Computed values

compound, system, functional, remark, result
bare TiN(100), "reaction [C6H5N]H* + TiBr4 → [C6H5N]TiBr3* + HBr at a full inhibitor layer of aniline (bound by aniline → C6H6N* + ½ H2; 4.5 per nm²), less one molecule per cell,, 1.78 nm² cell, gas at 10 Pa", transition-state theory on r2SCAN+rVV10, "not checked against measurements; from a constrained structure, not a true saddle; the top may be a constrained point on the way into the layer; with estimated vibrations", Arrhenius activation energy of the reaction from the adsorbed state (400 °C) 0.56 eV; log10 of the prefactor of the reaction from the adsorbed state in s⁻¹ (400 °C) 12.2; log10 of the rate constant of the reaction from the adsorbed state in s⁻¹ (400 °C) 8.0; log10 of the reaction probability per collision (400 °C) -4.9
amorphous Al2O3 with 7.2 OH per nm², "reaction [C2H5O]* + MoF6 → F* + [C2H5O]MoF5 at a full inhibitor layer of ethanol (bound by EtOH + OH* → C2H5O* + H2O; 5.4 per nm²), 1.11 nm² cell, gas at 10 Pa", transition-state theory on rev-vdW-DF2//r2SCAN+rVV10, "not checked against measurements; a higher saddle may lie on the way; from a constrained structure, not a true saddle; one patch of a glass that a learned potential made; the slab has a lower form; with estimated vibrations", "log10 of the net rate per site in s⁻¹, ignoring competing reactions (250 °C) -0.3; log10 of the net rate per site in s⁻¹, ignoring competing reactions (400 °C) -0.5; log10 of the net rate per site in s⁻¹, ignoring competing reactions (550 °C) -0.6"
clean Mo(110) surface, "reaction [C2H5S]* + Mo(CO)6 → [C2H5S]Mo(CO)5* + CO at a full inhibitor layer of diethyl sulfide (bound by Et2S → C2H5S* + C2H5*; 2.6 per nm²), lateral cell area: 1.54 nm²", optB88-vdW//r2SCAN+rVV10, "not checked against measurements; from a constrained structure, not a true saddle", transition-state energy (relative to the separated reactants) 0.55 eV; activation barrier (from the adsorbed state) 1.21 eV
bare Cu(111), "reaction [C4H2S]H* + RuO4 → [C4H2S]ORuO2(OH)* at a full inhibitor layer of thiophene (bound by thiophene → C4H3S* + ½ H2; 4.7 per nm²), 1.48 nm² cell", rev-vdW-DF2//r2SCAN+rVV10, not checked against measurements, transition-state energy (relative to the separated reactants) -0.18 eV; reaction energy (from the separated reactants to the adsorbed products) -1.66 eV
clean Co(0001) surface, "tricarbonyl(trimethylenemethane)ruthenium adsorbed on a full inhibitor layer of butylphosphonic acid (bound by BuPO3H2 → PC4H10O3* + ½ H2; 5.4 per nm²), less one molecule per cell,, 1.47 nm² slab cell, gas phase at 10 Pa", transition-state theory on rev-vdW-DF2//r2SCAN+rVV10, not checked against measurements; with estimated vibrations, "log10 of the equilibrium fractional coverage by the intact molecule, ignoring reactions (250 °C) -8.8"
clean Ru(0001) surface, "reaction [C5H14NSi]* + Hf(MeCp)2Me2 → Me* + [C5H14NSi]Hf(MeCp)2Me* (Hf(MeCp)2Me2 = dimethylbis(methylcyclopentadienyl)hafnium) at a full inhibitor layer of (dimethylamino)trimethylsilane (bound by SiMe3(NMe2) → SiC5H14N* + ½ H2; 1.9 per nm²), lateral cell area: 1.57 nm²", rev-vdW-DF2//r2SCAN+rVV10, not checked against measurements, reaction energy (from the separated reactants to the adsorbed products) 0.15 eV
"β-Si3N4(0001) with 6.0 OH and 6.0 NH per nm², carrying the product of O-H* + Mo(PhEt)2 → O-Mo(PhEt)(PhEt·H)*", "reaction Mo(PhEt)(PhEt·H)* + H2 → MoH(PhEt)* + PhEt·H2, 1.50 nm² slab cell, gas phase at 10 Pa", transition-state theory on rev-vdW-DF2//r2SCAN+rVV10, not checked against measurements; a higher saddle may lie on the way; a lower path may exist; the reference surface relaxed to a lower form; the slab has a lower form; the surface rearranged as it relaxed; with estimated vibrations, "log10 of the net rate per site in s⁻¹, ignoring competing reactions (150 °C) -9.3; log10 of the net rate per site in s⁻¹, ignoring competing reactions (250 °C) -6.9; log10 of the net rate per site in s⁻¹, ignoring competing reactions (350 °C) -5.2; log10 of the net rate per site in s⁻¹, ignoring competing reactions (450 °C) -4.1"
clean W(110) surface, "reaction MoCl5 → MoCl4* + Cl* at a full inhibitor layer of imidazole (bound by imidazole → C3H3N2* + ½ H2; 6.1 per nm²), lateral cell area: 1.48 nm²", optB88-vdW//r2SCAN+rVV10, "not checked against measurements; the adsorbed precursor is ionized, so this holds only at about one per cell; the inhibitors move aside, over an unknown barrier", activation barrier (from the adsorbed state) 1.88 eV
a-HfO2 with a surface OH coverage of 6.7 per nm², "reaction [C6H5N]H* + Y(MeCp)3 → [C6H5N]Y(MeCp)2* + MeCpH (Y(MeCp)3 = tris(methylcyclopentadienyl)yttrium) at a full inhibitor layer of aniline (bound by aniline + OH* → C6H6N* + H2O; 4.2 per nm²), less one molecule per cell,, 1.19 nm² slab cell, gas phase at 10 Pa", transition-state theory on optB88-vdW//r2SCAN+rVV10, not checked against measurements; an unconfirmed saddle; one patch of a glass that a learned potential made; the separated products may be too high; with estimated vibrations, "log10 of the net rate per site in s⁻¹, ignoring competing reactions (150 °C) -14.7; log10 of the net rate per site in s⁻¹, ignoring competing reactions (250 °C) -12.5; log10 of the net rate per site in s⁻¹, ignoring competing reactions (350 °C) -11.0"
"amorphous MoO3 with 4.1 OH per nm² (a model of molybdenum's native oxide), carrying the product of Ru(chd)(CO)3 → Ru(chd)(CO)2* + CO", "reaction Ru(chd)(CO)2* + H2 → RuH(CO)2(chd·H)*, 1.46 nm² slab cell, gas phase at 10 Pa", transition-state theory on HSE06-D3(BJ)//r2SCAN+rVV10, "not checked against measurements; its electronic state is in doubt; one patch of a glass that a learned potential made; the precursor's own reaction is doubtful; the product can fall back, so it assumes a further step that takes 1 s; with estimated vibrations", "log10 of the net rate per site in s⁻¹, ignoring competing reactions (150 °C) -7.2; log10 of the net rate per site in s⁻¹, ignoring competing reactions (250 °C) -7.8; log10 of the net rate per site in s⁻¹, ignoring competing reactions (350 °C) -8.2; log10 of the net rate per site in s⁻¹, ignoring competing reactions (450 °C) -8.6"
a-SiO2 with a surface OH coverage of 4.1 per nm², "reaction O-H* + Mo(MeCp)(CO)2(NO) → O-Mo(CO)2(NO)* + MeCpH (Mo(MeCp)(CO)2(NO) = dicarbonyl(methylcyclopentadienyl)(nitrosyl)molybdenum) at a full inhibitor layer of acetic acid (bound by AcOH + OH* → C2H3O2* + H2O; 3.4 per nm²), less one molecule per cell,, lateral cell area: 1.45 nm²", HSE06-D3(BJ)//r2SCAN+rVV10, not checked against measurements; one patch of a glass that a learned potential made; the slab has a lower form, reaction energy (from the separated reactants to the adsorbed products) -0.32 eV; reaction energy (from the separated reactants to the separated products) 0.25 eV
"bare Ta(110) vs. methylated amorphous SiO2 standing in for SiOCH, σ(Si-CH3) = 2.8 nm⁻², σ(OH) = 1.4 nm⁻²", "initial uptake of bis(ethylcyclopentadienyl)ruthenium with no inhibitor, precursor partial pressure 10 Pa", transition-state theory on rev-vdW-DF2//r2SCAN+rVV10 (no better than guessing on published processes), "this method missed its lab check on sticking probabilities; first steps on ideal surfaces, not a film's selectivity; one patch of a glass that a learned potential made; the limits are for a further step that takes 1 s or no time; the slab may have a lower form; this approach missed its lab check on selectivity; uptake on SiOCH may be too high; uptake on Ta(110) may be too high", lower limit of log10 of the uptake rate on Ta(110) over that on SiOCH (150 °C) 19.1; upper limit of log10 of the uptake rate on Ta(110) over that on SiOCH (150 °C) 22.0
clean Pt(111) surface, "reaction HfCl4 → HfCl3* + Cl* at a full inhibitor layer of pyridine (bound by pyridine → C5H4N* + ½ H2; 4.2 per nm²), less one molecule per cell,, 1.67 nm² slab cell, gas phase at 10 Pa", transition-state theory on rev-vdW-DF2//r2SCAN+rVV10, "not checked against measurements; from a constrained structure, not a true saddle; the inhibitors move aside, over an unknown barrier; the top may be a constrained point on the way into the layer; with estimated vibrations", "Arrhenius activation energy of the reaction from the adsorbed state (250 °C) 0.45 eV; log10 of the rate constant of the reaction from the adsorbed state in s⁻¹ (250 °C) 9.1; log10 of the reverse rate constant in s⁻¹ (250 °C) 5.4; log10 of the forward rate per site in s⁻¹, ignoring the reverse reaction (250 °C) 2.1"
"Si(100)-(2×1), with one H on each dimer atom, carrying the product of Si-H* + Ru(cymene)(chd) → Si-Ru(cymene)(chd·H)*", "reaction Ru(cymene)(chd·H)* + H2 → RuH(cymene)* + chd·H2, 1.18 nm² cell", r2SCAN+rVV10, not checked against measurements; the precursor's own reaction is doubtful, reaction energy (from the separated reactants to the separated products) -0.51 eV
"GaN(0001), with OH on three in four of the top Ga atoms and H2O on the rest", "reaction O-H* + Hf(NMe2)4 → O-Hf(NMe2)3* + HNMe2 (with further changes of bonds; Hf(NMe2)4 = tetrakis(dimethylamido)hafnium), 1.05 nm² cell, gas at 10 Pa", transition-state theory on r2SCAN+rVV10, "this method missed its lab check on sticking probabilities; a lower path may exist; a lower, reacted state exists; the polar slab has an unscreened field; the slab has a lower form", Arrhenius activation energy of the reaction from the adsorbed state (250 °C) 0.24 eV; log10 of the prefactor of the reaction from the adsorbed state in s⁻¹ (250 °C) 12.7; log10 of the rate constant of the reaction from the adsorbed state in s⁻¹ (250 °C) 10.4; log10 of the reaction probability per collision (250 °C) -2.6
a-InGaZnO4 with a surface OH coverage of 6.9 per nm², "tricarbonyl(trimethylenemethane)ruthenium adsorbed on a full inhibitor layer of aniline (bound by aniline + OH* → C6H6N* + H2O; 4.3 per nm²), less one molecule per cell,, lateral cell area: 1.16 nm²", transition-state theory on optB88-vdW//r2SCAN+rVV10, not checked against measurements; one patch of a glass that a learned potential made; the slab has a lower form; with estimated vibrations, Arrhenius activation energy of molecular desorption (250 °C) 0.79 eV; log10 of the rate constant of molecular desorption in s⁻¹ (150 °C) 8.2; log10 of the rate constant of molecular desorption in s⁻¹ (250 °C) 10.0; log10 of the rate constant of molecular desorption in s⁻¹ (350 °C) 11.2
"dimerized (100) face of Si0.5Ge0.5 (2×1 reconstruction, every dimer atom singly H-terminated)", "reaction Ge-H* + RuCp2 → Ge-Ru(C5H5)* + CpH (RuCp2 = bis(cyclopentadienyl)ruthenium), lateral cell area: 1.22 nm²", rev-vdW-DF2//r2SCAN+rVV10, not checked against measurements; one random arrangement of the alloy, reaction energy (from the separated reactants to the adsorbed products) 1.03 eV; reaction energy (from the separated reactants to the separated products) 1.79 eV; desorption energy of the gaseous product 0.76 eV
bare C54-TiSi2(001), "reaction Hf(NMe2)4 → C8H23HfN4* + H* (by C-H scission; Hf(NMe2)4 = tetrakis(dimethylamido)hafnium) at a full inhibitor layer of pyridine (bound by pyridine → C5H4N* + H*; 3.8 per nm²), 1.57 nm² cell, gas at 10 Pa", transition-state theory on r2SCAN+rVV10, not checked against measurements; the slab has a lower form; with estimated vibrations, log10 of the rate constant of the reaction from the adsorbed state in s⁻¹ (250 °C) -14.7; log10 of the reverse rate constant in s⁻¹ (250 °C) 3.9; log10 of the reaction probability per collision (250 °C) -27.8
bare Ru(0001) vs. monoclinic ZrO2(-111) hydroxylated to 4.5 nm⁻² bridging OH, "initial uptake of bis(acetylacetonato)dicarbonylruthenium with no inhibitor, precursor partial pressure 10 Pa", transition-state theory on r2SCAN+rVV10 (no better than guessing on published processes), "this method missed its lab check on sticking probabilities; first steps on ideal surfaces, not a film's selectivity; this approach missed its lab check on selectivity; uptake on Ru(0001) may be too high; uptake on ZrO2 may be too high", log10 of the uptake rate on Ru(0001) over that on ZrO2 (150 °C) 0.0